Q: What does r²SCAN+rVV10//rev-vdW-DF2 give for the reaction Mo((CH3)3CN)2(N(CH3)2)2* → Mo((CH3)3CN)2(CH3NCH2)(N(CH3)2)* + H* on Mo(110) precovered with 3.4 N(CH3)2 per nm² (in-plane cell area 1.75 nm²) (remark: the same calculation in rev-vdW-DF2 missed its lab check on clean surfaces' barriers; the layer rearranges into a higher form than its reference, and a lower one may exist)?
A: The Ea from the adsorbed reactant is 0.49 eV and the energy of the activated complex relative to the reactant in the gas phase is -0.20 eV.

Task: estimate the scalar-relativistic LDA result for a pair of neutral N and Rh atoms in vacuum (lowest state identified, spin-unrestricted SCF) (remark: unlike r2SCAN's).
Answer: excess of α over β electrons at an interatomic distance of 0.6 Å 0.00, excess of α over β electrons at an interatomic distance of 1.4 Å 0.00 and excess of α over β electrons at an interatomic distance of 1.5 Å 0.00

Task: estimate the ωB97M-V//ωB97X-D3(BJ) result for dissociative attachment (e + IrBr → Ir⁻ + Br, gas phase) (remark: not checked against measurements).
Answer: thermochemical threshold Eth(0 K) 1.65 eV

Q: What does r²SCAN+rVV10 give for the band of the twist of SiH2 bonded to I and O (one mode per cell) at the reacting site after the step O-H* + SiH2I2 → O-SiH2I* + HI on amorphous SiO2 with 4.1 OH/nm² (in-plane cell area of 1.5 nm²) (remark: not checked against measurements; one small patch, and a learned potential made the glass; the product may have lower forms)?
A: The out-of-plane IR intensity per cell is 17 km/mol.

Task: estimate the PBE0-D3(BJ) result for the gas-phase reaction TiCl3(OMe) → TiCl2(OMe) + Cl.
Answer: DH_298 (bond dissociation enthalpy) 383.9 kJ mol⁻¹ and reaction entropy ΔSr (298 K, 1 bar) 158 J/(mol K)

Task: estimate the ωB97M-V/C-PCM//B3LYP-D4 result for the hydrolysis of the Ge-Ge bond in GeH2(GeH3)-GeH3 (a cluster model of germanium) in aqueous solution (neat H₂O, direct path not via an adduct, 3 added explicit H₂O) (remark: this method missed its lab check).
Answer: ΔG(separated reactants → reactant complex) at 25 °C 37.6 kJ mol⁻¹, ΔG(separated reactants → intermediate) at 25 °C, with the bond cleaved and a new substituent on the central atom 171.0 kJ mol⁻¹ and ΔG of the product complex vs. separated reactants (25 °C) 47.6 kJ mol⁻¹

Q: What does PBE0-D3(BJ) give for the gas-phase reaction ScCl2(NiPr2) → ScCl2 + NiPr2?
A: The initial-state Sc-N bond length for the ligand that is lost is 1.945 Å, the cumulative Wiberg-Mayer bond order of the leaving ligand to the remaining fragment is 0.95, the relaxed bond force constant k_relaxed for the bond that dissociates is 291 N/m, the net Bader charge on the leaving group in the reactant is -0.51 e and the vertical bond dissociation energy, electronic energy only is 400 kJ mol⁻¹.

Task: estimate the r²SCAN+rVV10 result for SiH2Cl2 adsorbate on a bare hexagonal La2O3(0001) slab (coverage 0.83 per nm², reacted: split into SiH2Cl (on La and O) and Cl (on La), 1 Si-Cl bond opened) (remark: not checked against measurements; other products may be lower).
Answer: energy change on reactive adsorption of the gas-phase molecule (negative if exothermic) -2.38 eV

Q: What does B3LYP-D4/C-PCM with no outer waters give for [Ta(NO3)(OH)4(H2O)] in water (distorted octahedral, singlet, ligand bound by 1 O; ligand, in any protonation state: nitrate)?
A: The r(Ta–O_lig) is 2.285 Å, the shortest Ta–O(hydroxide) distance is 1.911 Å, the length of the longest tantalum–hydroxide bond is 1.918 Å and the length of the Ta–O(aqua) bond is 2.259 Å.

Q: What does ωB97X-D3(BJ) give for gaseous BuPO3H2 (name: butylphosphonic acid)?
A: The total Hirshfeld charge of the CH3 moiety is 0.01 e, the min. signed Hirshfeld charge on one CH2 unit is 0.01 e, the most positive CH2 group charge (Hirshfeld) is 0.03 e, the net atomic charge of phosphorus in the Hirshfeld scheme is 0.49 e, the net charge on each OH group from Hirshfeld population analysis is -0.05 e and the stockholder (Hirshfeld) charge on the O atom that carries no H is -0.44 e.

Q: What does ωB97M-V//r²SCAN+rVV10 give for the reaction H* + H* → H2(g) (recombinative desorption) at the two atoms of one dimer (Si-H and Si-H) on H-covered Si0.5Ge0.5(001)-2×1, strained to the lattice of Si (−2.0%) (2.36 nm² cell) (remark: r2SCAN+rVV10 missed its lab check on barriers; one random arrangement of the alloy)?
A: The forward reaction barrier, Ea,fwd is 2.93 eV and the Ea,rev (from adsorbed products) is 0.68 eV.

Q: What does RPBE//rev-vdW-DF2 give for the elementary step TiI* → Ti* + I* on C49-TiSi2(021) with Si termination (cell axes a < c < b) (remark: the surface itself rearranges)?
A: The Ea from the adsorbed reactant is 1.06 eV.

Task: estimate the rev-vdW-DF2 result for Ni(EtCp) adsorbed on Ni(111) (remark: this method missed its lab check).
Answer: formation energy (reference species: Ni(s), CH4(g), H2(g)) 6.12 eV

Task: estimate the r2SCAN result for Mn substituting for Zn at an intrinsic stacking fault (ISF) on (111) in ZnTe (zinc telluride) (#216) (in the q = 0 charge state).
Answer: QTAIM charge of Mn in the site adjacent to the fault plane 0.97 e, distance between manganese and its closest atom, for Mn on the site nearest the fault plane 2.717 Å, QTAIM charge of Mn at a site remote from the fault 0.97 e, dNN(Mn) far from the fault 2.711 Å and defect relaxation volume away from the fault, in the bulk-like region 6.1 Å^3

Q: What does CCSD(T)//ωB97X-D3(BJ) give for the gas-phase dissociation Mn(MeCp) → Mn + MeCp (remark: not checked against measurements)?
A: The bond dissociation energy D_0 is 2.46 eV.

Task: estimate the B2GP-PLYP-D3(BJ)//ωB97X-D3(BJ) result for the gas-phase dissociative ionization e⁻ + SiF3(dmae) → SiF3⁺ + dmae + 2 e⁻ (dmae: 2-dimethylaminoethoxo) (remark: not checked against measurements).
Answer: thermochemical threshold Eth(0 K) 14.73 eV

Task: estimate the HSE06-D3(BJ)//r²SCAN+rVV10 result for the reaction O-H* + BCl3 → O-BCl2* + HCl (first ligand exchange) on hydroxylated ZrO2 (monoclinic) (-111), 4.5 bridging OH/nm^2 (A = 1.33 nm² per surface cell) (remark: r2SCAN+rVV10 missed its lab check on barriers).
Answer: Ea (relative to the adsorbed state) 1.10 eV, ΔE‡ measured from the infinitely separated reactants -1.44 eV and Eb,rev from an intermediate state 1.91 eV

Q: What does r²SCAN on HSE06 geometries give for magnesium replacing silicon in 4H-CSi (4H polytype, charge +1, spin 3/2, on the quasi-cubic site of Si, about C3v symmetry, nucleus: Si with 4 C at 1.88 to 1.89 Å, 2.93 Å from the atom with the most spin)?
A: The site spin magnetisation (Voronoi-cell integration) is -0.003 electrons.

Task: estimate the LAK ΔSCF on r²SCAN geometries result for an In atom (neighbours O at 2.03, 2.07, 2.12, 2.15 and 2.26 Å; nearest metal Ga at 2.97 Å) in amorphous 1:4:1 indium-gallium-zinc oxide (quenched sample no. 1, free of defects) (remark: not checked against measurements; a learned potential made the glass).
Answer: indium 3d core-level binding energy minus its mean value in the film without defects 0.02 eV

Task: estimate the scalar-relativistic MP2 result for an isolated pair of neutral F and Ba atoms (lowest electronic state found, relative to the separate atoms) (remark: not checked against measurements).
Answer: two-body interaction energy at 1.8 Å separation -4.581 eV

Q: What does TASK give for interstitial H near the interfaces of ZrO2 over SiO2 on Si(001) (1.0 Å into the Si from interface 1, the upper (001) face of Si against SiO2, bonded to 2 Si at charge +1, bonded to 1 Zr at charge -1) (remark: one site in one model; one charge is only metastable; a lower state of another sort isn't counted; its depth differs with its charge; the same calculation in HSE06 missed its lab check)?
A: The thermodynamic transition level ε(0/-1) relative to the Si valence band maximum is -1.47 eV.

Task: estimate the HSE06 result for monoclinic (P21/c) ZrO2 with Al on 6.25% of the cation sites, Gd on 6.25% of the cation sites and compensating vacancies on 3.12% of the O sites (stress-free, one quasi-random Zr28Al2Gd2O62 cell) (remark: not checked against measurements).
Answer: average high-frequency dielectric constant ε∞ 4.34

Q: What does LDA on rescaled PBEsol geometries give for the [0001]-oriented step edge on the (10-10) face of Ru (#194) (one-layer step derived from non-reconstructed vicinal (4-1-30), 9.4 Å terraces capped by a narrowly spaced plane pair, second most energetically favorable edge termination at the PBEsol level, its lowest-coordination site being Ru with 5 nearest neighbors) (remark: the same calculation in r2SCAN+rVV10 missed its lab check)?
A: The ledge formation energy per edge repeat unit is 1206 meV and the ledge energy per unit length is 285.7 meV/Å.

Task: estimate the HSE06 on r²SCAN geometries result for an O atom (bonded to 1 Ga and 2 Zn; to 2 Ga and 2 Zn without the defect; 2.43 Å from the defect) at interstitial H (charge -1; as a hydroxyl; nearest metals Zn at 2.4 Å, Zn at 2.4 Å, In at 2.6 Å, In at 2.7 Å and In at 2.9 Å) in amorphous 3:1:2 indium-gallium-zinc oxide (remark: such values missed their lab check; a learned potential made the glass; the structure isn't a minimum in HSE06; it may ionize in a larger cell; metals trap two of the electrons, and in HSE06 such forms are almost never as stable as charge +1; includes a lasting rearrangement of the glass; the sign means little, as η is near 1).
Answer: C_Q(¹⁷O) -3.53 MHz